First-principles data

We ran hybrid DFT (HSE06) on a neutral gallium vacancy defect (Vac(Ga)) (site 2 of 2) in CuGa5Te8 (P-42m, #111) (28-atom supercell, referenced to the pure elements) (remark: doubtful: it includes the strain energy of another functional's geometry) and found that its defect formation energy is 3.09 eV.
When a neutral aluminum vacancy defect (Vac(Al)) (site 2 of 2) in Ga6Al2NP7 (Cm, #8) (48-atom supercell, referenced to the pure elements) is calculated with r2SCAN+D3(BJ), the defect formation energy is 5.18 eV.
When a neutral sulfur-on-tin antisite (S(Sn)) (site 3 of 3) in Sn3GeSSe7 (P3m1, #156) (48-atom supercell, referenced to the pure elements) is calculated with optB88-vdW (remark: doubtful: it includes the strain energy of another functional's geometry), the defect formation energy is 1.80 eV.
We ran MACE-MPA-0 (machine-learned potential) on a neutral hafnium vacancy defect (Vac(Hf)) (14-fold site) in Hf3Co (Cmcm, #63) (supercell size: 24 atoms, chemical potential limit: Co-rich) and found that its defect formation energy is 2.38 eV.